First-principles data

Within transition-state theory on HSE06-D3(BJ)//r2SCAN+rVV10, the reaction O-H* + Al(iBu)3 → O-Al(iBu)2* + isobutane (Al(iBu)3 = triisobutylaluminium) on methylated amorphous SiO2 with 2.8 Si-CH3/nm² and 1.4 OH/nm² (model of SiOCH) (lateral cell area 1.45 nm², under 10 Pa of gas) (remark: not checked against measurements; one patch of a glass that a learned potential made; the slab may have a lower form) is found to have an Arrhenius activation energy for desorption of the gaseous product at 250 °C of 0.31 eV and a log10 k_des (k_des in s⁻¹) for the gaseous product at 250 °C of 12.5.
An As_{i} center in h-boron nitride was studied in r2SCAN+rVV10, where its Bader charge of the As atom in charge state +3 equals 1.45 e, its Bader charge of the As atom in charge state +2 equals 0.95 e, its Bader charge of the As atom in charge state +1 equals 0.49 e, its Bader charge of the As atom in charge state 0 equals 0.12 e, its Bader charge of the As atom in charge state -1 equals -0.19 e and its Bader charge of the As atom in charge state -2 equals -0.49 e.
Within ωB97M-V//r2SCAN+rVV10, an inhibitor layer of methanesulfonic acid (bound by MeSO3H + NH2* → CH3SO3* + NH3) on a-Si3N4 slab terminated by NH2 (4.3 nm⁻²) and NH (4.3 nm⁻²) (1.16 nm² surface unit cell) (remark: r2SCAN+rVV10 missed its lab check on layers' densities and losses; one patch of a glass that a learned potential made; the slab has a lower form) is found to have a mean reaction energy of the molecules added between 0 and 0.9 per nm² of -1.20 eV, a mean reaction energy of the molecules added between 0.9 and 1.7 per nm² of -1.05 eV, a mean reaction energy of the molecules added between 1.7 and 2.6 per nm² of -0.91 eV, a mean reaction energy of the molecules added between 2.6 and 3.4 per nm² of -0.93 eV and a mean reaction energy of the molecules added between 3.4 and 4.3 per nm² of -0.16 eV.
Within transition-state theory on rev-vdW-DF2//r2SCAN+rVV10, the reaction Ru(tmm)(CO)3 → Ru(tmm)(CO)2* + CO (Ru(tmm)(CO)3 = tricarbonyl(trimethylenemethane)ruthenium) at a full inhibitor layer of acetic acid (bound by AcOH + OH* → C2H3O2* + H2O; 5.4 per nm²), less one molecule per cell, on a-Al2O3 with an OH site density of 7.2 sites/nm² (lateral cell area 1.11 nm², under 10 Pa of gas) (remark: not checked against measurements; from a constrained structure, not a true saddle; one patch of a glass that a learned potential made; the reference layer relaxed to a lower form; the slab has a lower form; with estimated vibrations) is found to have a log10 of the first-order rate constant for reaction of the adsorbed species, in s⁻¹, at 250 °C of -19.8.
A Ti_{i} center in ferroelectric lithium niobate in R3c (best-case growth conditions for incorporation, μ_Ti = -2.89 eV with the elemental standard state as zero) was studied in r2SCAN with HSE06 band edges (remark: a lower state may be missing; the guest may have taken a host atom's site; not checked against measurements), where its formation energy E_f of the defect with charge +4 for a Fermi level at the top of the valence band equals -14.06 eV and its formation energy with the Fermi level at midgap equals -4.00 eV.
Shear displacement of 1/3[-12-10] across the (10-10) slip plane in InN (indium nitride) in P63mc (slip plane between atomic planes 2.05 Å apart, n = 10×10²⁰ cm⁻³) was studied in r²SCAN, where its slip vector magnitude equals 3.548 Å.
the gas-phase ion-pair formation e⁻ + S(OH)(OiPr) → S(OH)⁻ + OiPr⁺ (rearranged) + e⁻ was studied in CCSD(T)//ωB97X-D3(BJ) (remark: not checked against measurements), where its thermochemical threshold E_th(0 K) equals 6.92 eV.
Within r2SCAN with half a core hole, an O atom (neighbours Ga at 1.85 Å (which has 4 O), Ga at 1.85 Å (4 O), Ga at 2.25 Å (5 O)) in am-Ga2O3 (pristine structure from quench run 1, 1 eV line broadening, absolute energy scale set by the measured peak of ZnO) (remark: not checked against measurements; a learned potential made the glass) is found to have an absolute height of the 1st of 3 peaks in the oxygen K-edge absorption spectrum of 0.98 Mb, an absolute height of the 2nd of 3 peaks in the oxygen K-edge absorption spectrum of 1.16 Mb and a peak absorption cross section σ_peak at the oxygen K edge (3rd peak out of 3) of 0.42 Mb.
tetragonal (P42/nmc) ZrO2 with In on 12.5% of the cation sites and Ta on 12.5% of the cation sites (stress-free, one quasi-random Zr24In4Ta4O64 cell) was studied in r2SCAN+rVV10, where its volume/cation equals 33.86 Å³.
Within r²SCAN, S-decorated asymmetric Σ75 (3 -4 0)/(2 -11 10) GB (52.2°) in fcc Cu (lowest arrangement found, 8.34 solute atoms per nm²) (remark: not checked against measurements; the solute changed the boundary's structure; a lower structure may exist) is found to have a mean segregation energy per solute atom from the most favorable site in bulk Cu, negative if bound of -1.22 eV.
An N atom (bonded to 2 C and Ta; N-C 1.44 Å, N-Ta 2.06 Å) of intact adsorbed Ta(NMe2)5 on bare TiN(100) (coverage 0.86 per nm²) was studied in r2SCAN ΔSCF on r2SCAN+rVV10 geometries (remark: its lab check passed, but had no case like this; the hole is probably overscreened in this small cell; a charge-transfer final state, so the main line may lie higher), where its BE(N 1s) relative to the Fermi edge with single-line experimental calibration equals 398.37 eV, its N 1s binding energy shift relative to the substrate peak equals 1.15 eV and its N 1s XPS shift due to final-state effects, measured from the substrate's own peak equals 1.18 eV.
gaseous In(C7H14NOS)3 (C7H14NOS has SMILES CC(C)N(C(=O)[S-])C(C)C) (from the crystal with space group P-1, 2 formula units per primitive cell) was studied in rev-vdW-DF2, where its electric dipole moment equals 2.19 D, its harmonic wavenumber of the lowest-frequency vibrational mode equals 9 cm^-1, its mean In–O bond distance equals 2.269 Å and its mean In–S bond distance equals 2.568 Å.
Within transition-state theory on ωB97M-V//PBE0-D3(BJ), the gas-phase reaction Sr(C5Me5)2 + NH3 → Sr(C5Me5)(NH2) + C5Me5H (remark: not checked against measurements; the saddle lies below the separated products; the barrier from the reactants' complex may be much higher) is found to have a log10 of the pseudo-first-order rate coefficient (s⁻¹) at 200 °C under 100 Pa of the co-reactant of -5.0, a log10 of the pseudo-first-order rate coefficient (s⁻¹) at 300 °C under 100 Pa of the co-reactant of -3.7 and a log10 of the pseudo-first-order rate coefficient (s⁻¹) at 400 °C under 100 Pa of the co-reactant of -2.7.
Within r2SCAN+rVV10//rev-vdW-DF2, the reaction 2 Ru(CO)5(g) + Si3H8(g) → Ru2Si3(s) + 10 CO(g) + 4 H2(g) (remark: this method missed its lab check, putting depositions too far uphill) is found to have a reaction energy without zero-point or thermal corrections of 3.39 eV, a free energy change of the reaction at 200 °C, 1 bar of each gas of -3.88 eV, a free energy change of the reaction at 300 °C, 1 bar of each gas of -5.25 eV and a free energy change of the reaction at 400 °C, 1 bar of each gas of -6.61 eV.
A W_{Hf} center in monoclinic hafnium oxide in P21/c (charge -1, spin 3/2, about C1 symmetry, nucleus: Hf with 7 O at 2.04 to 2.24 Å, 3.15 Å from the atom with the most spin) was studied in PBEsol on HSE06 geometries, where its Voronoi atomic spin population ρ equals 0.018 electrons.
the second intermediate in the aqueous cleavage of the Si-Si bond of Si(OH)3-SiH3 (a cluster model of silicon) by OH⁻ with N(CH3)4⁺ (3 further explicit waters, etchant at 1 mol/L, its parts already together, associative path; at this point: with the bond broken and a new group on the center) was studied in ωB97M-V/SMD//B3LYP-D4, where its IAO atomic charge at the Si centre equals 1.94 e and its leaving-silicon IAO charge equals -0.29 e.
the clean Ta-terminated θ-TaN(0001) surface with an adsorbed Pd_5 cluster (before reaction with the surface) was studied in PBEsol (remark: the same calculation in r2SCAN+rVV10 missed its lab check; a larger cell may hold a lower, longer shape), where its energy of the heaped or upright form less the flat-lying form equals 2.45 eV.
Within binary-encounter-Bethe (BEB) theory on Hartree-Fock orbitals with an ωB97M-V threshold, gaseous Ga(MeCp) (name: (methylcyclopentadienyl)gallium) (remark: not checked against measurements) is found to have a total EI cross section (10 eV) of 0.868 Å², a total EI cross section (12 eV) of 2.12 Å², a total EI cross section (15 eV) of 3.81 Å², a total EI cross section (20 eV) of 7.23 Å², a total EI cross section (30 eV) of 12.1 Å² and a total EI cross section (50 eV) of 16.1 Å².
A Cr_{Si} center in Si (silicon) (charge -1, spin 3/2, about C3v symmetry, nucleus: Cr with 4 Si at 2.43 Å, part of the defect and with the most spin) was studied in HSE06, where its Voronoi atomic spin population ρ equals 3.576 electrons, its local s-channel spin population (PAW-sphere projection) equals 0.043 electrons, its p-orbital spin population in the atom's PAW sphere equals 0.008 electrons and its integrated d spin density inside the atomic PAW sphere equals 3.293 electrons.
An O_{i} center in B3 aluminum phosphide (Δμ_i = 0 for all elements, relative to the elemental phases) was studied in rev-vdW-DF2 with HSE06 band edges (remark: a lower state may be missing; not checked against measurements), where its formation energy with the Fermi level at midgap equals -1.93 eV and its favored charge state for the Fermi level at the gap center equals 0.00 e.
Within ωB97M-V without VV10//ωB97X-D3(BJ), gaseous InH3 (name: indium trihydride) (remark: not checked against measurements) is found to have a mean electronic polarisability at zero frequency of 5.96 Å³.
an isolated neutral Kr–Xe atom pair (lowest-energy state found, classical scattering from the repulsive branch, as a function of c.m. collision energy) was studied in scalar-relativistic r2SCAN (remark: this method missed its lab check on noble gases' repulsion below 80 eV), where its transport cross section at 100 eV equals 6.04 Å², its transport cross section at 300 eV equals 3.53 Å², its transport cross section at 1000 eV equals 1.87 Å² and its transport cross section at 3000 eV equals 0.973 Å².
Within LAK on r2SCAN geometries, an O atom (neighbours In at 2.21 Å (which has 6 O), In at 2.28 Å (6 O), In at 2.30 Å (5 O), In at 2.32 Å (4 O); 2.46 Å from the defect) at an O vacancy holding one H (charge 0; as H on metal; the missing O was bonded to 3 In; nearest metals In at 1.6 Å, In at 2.1 Å, In at 2.4 Å, In at 3.1 Å and In at 3.8 Å) in am-In2O3 (remark: not checked against measurements; a learned potential made the glass; this form is never the stable one in HSE06) is found to have an isotropic ¹⁷O hyperfine constant a_iso of -43.5 MHz, a principal ¹⁷O hyperfine coupling constant of smallest magnitude of -33.4 MHz, a principal ¹⁷O hyperfine coupling constant of intermediate magnitude of -33.6 MHz and a ¹⁷O HFC tensor principal value of greatest magnitude of -63.5 MHz.
the gas-phase dissociative electron attachment e⁻ + Sb(OMe)3 → Sb(OMe)2⁻ + OCH3 was studied in PBE0-D3(BJ)//ωB97X-D3(BJ) (remark: not checked against measurements), where its thermochemical threshold E_th(0 K) equals 1.90 eV.
Co (cobalt) in Fm-3m was studied in r2SCAN on rescaled PBEsol geometries (remark: not checked against measurements), where its ballistic conductance per cross-sectional area of the bulk crystal for [110] transport at 300 K equals 1.30 ×10¹⁵ S/m².
Within ωB97M-V/SMD//B3LYP-D4 with 12 explicit outer waters, the ligand substitution [Cd(H2O)7]²⁺ + C2H3N3 ⇄ [Cd(C2H3N3)(H2O)5]²⁺ + 2 H2O in aqueous medium (ligand, in any protonation state: 1,2,4-triazole) (remark: this method missed its lab check; the method's mean absolute error on like measurements is 1.8 log units) is found to have a log10 of the association constant at 25 °C of 3.5 and a standard Gibbs free energy of reaction at 25 °C of -20.1 kJ mol⁻¹.
Within r²SCAN, vacancy-assisted Mo migration in RuAl (ruthenium aluminide) in Pm-3m (occupying the Al lattice site, associated with a missing Al atom) is found to have a Bader charge on Mo at the saddle point of 0.85 e, a magnetic moment of Mo at the transition state of 0.0 μ_B, a defect relaxation volume in the saddle-point configuration of 3.4 Å³ and a d_min(Mo-Ru) at the TS of 2.32 Å.
Within HSE06, polar orthorhombic (Pca21) Hf0.5Zr0.5O2 with In on 12.5% of the cation sites and Nb on 12.5% of the cation sites (stress-free, one quasi-random Hf12Zr12In4Nb4O64 cell) (remark: not checked against measurements) is found to have a calculated electronic band gap (counting any defect levels) of 4.71 eV.
Within ωB97M-V/C-PCM//B3LYP-D4, hydrolysis of the Si–N bond in the silicon nitride cluster model Si(NHSiH3)2(NH2)-NH2 by water in aqueous solution (pure water, 3 explicit water molecules added, via the associative pathway) (remark: this method missed its lab check) is found to have a ΔG(separated reactants → reactant complex) at 25 °C of 19.5 kJ mol⁻¹, a G_rel of the 1st TS (forming Si–O bond, 25 °C, zero at separated reactants) of 85.0 kJ mol⁻¹, a free energy of the adduct intermediate relative to the isolated reactants at 25 °C of -3.3 kJ mol⁻¹, a ΔG of TS2 vs. separated reactants (Si–N cleavage, 25 °C) of -1.6 kJ mol⁻¹ and a Gibbs free energy of the product complex relative to the separated reactants at 25 °C of -36.0 kJ mol⁻¹.
*HCO → *CO + *H on the Co/Si-terminated CoSi2(110) facet was studied in r2SCAN+rVV10//rev-vdW-DF2 (remark: the same calculation in rev-vdW-DF2 missed its lab check; the saddle is mainly another motion than the bond's breaking), where its activation energy (E_a) relative to the adsorbed reactant state equals 0.77 eV.
the gas-phase reaction La(NH2)3 → La(NH2)2 + NH2 was studied in a collision-limit estimate on r2SCAN-D4//PBE0-D3(BJ) (remark: not checked against measurements), where its upper-bound log10 k(p→∞) at 200 °C, with k in s⁻¹ equals -22.7, its upper-bound log10 k(p→∞) at 300 °C, with k in s⁻¹ equals -15.6 and its upper-bound log10 k(p→∞) at 400 °C, with k in s⁻¹ equals -10.5.
H_i in the interfacial region of HfO2 on Si(001) (2.2 Å into the amorphous HfO2 from interface 1, the upper (001) face of Si against HfO2, bonded to 1 O at charge +1, bonded to 1 Hf + 1 Si at charge -1, Fermi level at the VBM of Si, against H2 molecules) was studied in r²SCAN (remark: one site in one model; its depth differs with its charge; not checked against measurements), where its ΔE_f, charge state -1 equals 1.42 eV.